[DD-r2SCAN] wurtzite gallium(III) nitride, Zn_Ga-Cd_Ga associate, most stable geometry for each charge state (remark: the pair may not be bound; not checked against measurements): relaxation volume in charge state -2 with the Fermi level at the valence band maximum = 11.1 Å^3, Ω_rel for q = -2 with EF at the conduction-band minimum = -0.9 Å^3, linear strain dependence of the formation energy under in-plane biaxial tension on (001), defect charge -2, Fermi level pinned at the valence band edge = -174 meV/%, lowest slope of formation energy vs. tensile strain among defect orientations, uniaxial stress along [100], charge -2, Fermi level at the valence band maximum = -60 meV/%, upper limit over orientations of the formation energy vs. tensile strain slope, uniaxial stress along [100], charge -2, Fermi energy at the valence band edge = -57 meV/%
[DFT-HSE06] o-hafnium dioxide (Pca2_1), N_O-C_O associate, most stable geometry for each charge state (remark: not checked against measurements): relaxation volume in charge state +1 with the Fermi level at the valence band maximum = 5.3 Å^3, Ω_rel for q = +1 with EF at the conduction-band minimum = 6.7 Å^3, linear strain dependence of the formation energy under in-plane biaxial tension on (001), defect charge +1, Fermi level pinned at the valence band edge = -299 meV/%, first derivative of the defect formation energy with respect to tensile strain, [100] uniaxial stress, q = +1, Fermi level pinned at the top of the valence band = -139 meV/%
[DFT-HSE06] wurtzite zinc(II) oxide, Se_O center, most stable geometry for each charge state (remark: not checked against measurements): defect relaxation volume for q = 0 = 15.9 Å^3, slope of the defect formation energy versus biaxial strain in the (001) plane (tensile positive) for charge state 0 = -147 meV/%, strain coefficient of the formation energy for uniaxial stress along [100], tension positive, charge state q = 0 = -41 meV/%
[DFT-r2SCAN] cubic boron monoarsenide (F-43m), H_i-Si_As associate, most stable geometry for each charge state (remark: not checked against measurements): defect relaxation volume for q = 0 = 4.7 Å^3, lower bound over defect orientations of the formation energy change per unit tensile biaxial strain in the (001) plane, defect charge 0 = -67 meV/%, max. slope of formation energy vs. (001) biaxial tensile strain across orientational variants of the defect, charge 0 = -55 meV/%, strain derivative of the defect formation energy for uniaxial stress along [110] (tensile strain positive), charge state 0, minimum over defect orientations = -60 meV/%, dE_f/dε for uniaxial stress ∥ [110] (ε > 0 in tension, q = 0, max. over orientations) = -6 meV/%
[DFT-HSE06] cubic gallium(III) arsenide, H_i-Mg_Ga associate, most stable geometry for each charge state (remark: the pair may not be bound): relaxation volume in charge state -2 with the Fermi level at the valence band maximum = 10.5 Å^3, Ω_rel for q = -2 with EF at the conduction-band minimum = -27.3 Å^3, min. slope of formation energy vs. (001) biaxial tensile strain across orientational variants of the defect, q = -2, EF = VBM = -60 meV/%, maximum dE_f/dε over defect orientations for biaxial tensile strain in the (001) plane, q = -2, EF at the VBM = -43 meV/%, lowest slope of formation energy vs. tensile strain among defect orientations, uniaxial stress along [110], charge -2, Fermi level at the valence band maximum = -39 meV/%, upper limit over orientations of the formation energy vs. tensile strain slope, uniaxial stress along [110], charge -2, Fermi energy at the valence band edge = -4 meV/%
[DFT-r2SCAN] zincblende aluminium arsenide, vanadium-for-Al substitution, most stable geometry for each charge state (remark: not checked against measurements): relaxation volume in charge state -1 with the Fermi level at the valence band maximum = 4.9 Å^3, Ω_rel for q = -1 with EF at the conduction-band minimum = 8.1 Å^3, linear strain dependence of the formation energy under in-plane biaxial tension on (001), defect charge -1, Fermi level pinned at the valence band edge = -24 meV/%, lowest slope of formation energy vs. tensile strain among defect orientations, uniaxial stress along [110], charge -1, Fermi level at the valence band maximum = -23 meV/%, upper limit over orientations of the formation energy vs. tensile strain slope, uniaxial stress along [110], charge -1, Fermi energy at the valence band edge = -1 meV/%
[DD-r2SCAN] HfZrO4 (Pc), F on O's site next to Y on Hf's site, an ordered alloy, in its lowest form at each charge (remark: not checked against measurements): relaxation volume in charge state -2 with the Fermi level at the valence band maximum = 11.6 Å^3, Ω_rel for q = -2 with EF at the conduction-band minimum = 7.3 Å^3, linear strain dependence of the formation energy under in-plane biaxial tension on (001), defect charge -2, Fermi level pinned at the valence band edge = -117 meV/%, first derivative of the defect formation energy with respect to tensile strain, [100] uniaxial stress, q = -2, Fermi level pinned at the top of the valence band = 13 meV/%
[DFT-r2SCAN] alpha-quartz silicon dioxide (P3_221), Zr_Si-N_O associate, most stable geometry for each charge state (remark: depends on the cell's size; not checked against measurements): relaxation volume in charge state +1 with the Fermi level at the valence band maximum = 12.5 Å^3, Ω_rel for q = +1 with EF at the conduction-band minimum = 27.4 Å^3, linear strain dependence of the formation energy under in-plane biaxial tension on (001), defect charge +1, Fermi level pinned at the valence band edge = -115 meV/%, lowest slope of formation energy vs. tensile strain among defect orientations, uniaxial stress along [100], charge +1, Fermi level at the valence band maximum = -117 meV/%, upper limit over orientations of the formation energy vs. tensile strain slope, uniaxial stress along [100], charge +1, Fermi energy at the valence band edge = 48 meV/%
[DFT-r2SCAN] 4H-carborundum, Ti_Si-P_C associate, most stable geometry for each charge state (remark: not checked against measurements): defect relaxation volume for q = 0 = 16.8 Å^3, slope of the defect formation energy versus biaxial strain in the (001) plane (tensile positive) for charge state 0 = -559 meV/%, strain derivative of the defect formation energy for uniaxial stress along [100] (tensile strain positive), charge state 0, minimum over defect orientations = -226 meV/%, dE_f/dε for uniaxial stress ∥ [100] (ε > 0 in tension, q = 0, max. over orientations) = -218 meV/%
[DFT-PBEsol] wurtzite beryllia (P6_3mc), S_i center, ground-state configuration along the migration path (remark: a rival form or path lies close; not checked against measurements): relaxation volume in charge state +2 with the Fermi level at the valence band maximum = 20.0 Å^3, Ω_rel for q = +2 with EF at the conduction-band minimum = 35.4 Å^3
[DFT-HSE06] 2H-aluminium nitride, Hf_Al-Hf_Al associate, most stable geometry for each charge state (remark: not checked against measurements): relaxation volume in charge state +1 with the Fermi level at the valence band maximum = 17.3 Å^3, Ω_rel for q = +1 with EF at the conduction-band minimum = 24.3 Å^3, linear strain dependence of the formation energy under in-plane biaxial tension on (001), defect charge +1, Fermi level pinned at the valence band edge = -293 meV/%, lowest slope of formation energy vs. tensile strain among defect orientations, uniaxial stress along [100], charge +1, Fermi level at the valence band maximum = -113 meV/%, upper limit over orientations of the formation energy vs. tensile strain slope, uniaxial stress along [100], charge +1, Fermi energy at the valence band edge = -86 meV/%
[DFT-PBEsol] cubic Sc2O3 (Ia-3), interstitial As, in the lowest form on its migration path (remark: not checked against measurements): relaxation volume in charge state -1 with the Fermi level at the valence band maximum = 19.5 Å^3, Ω_rel for q = -1 with EF at the conduction-band minimum = 18.5 Å^3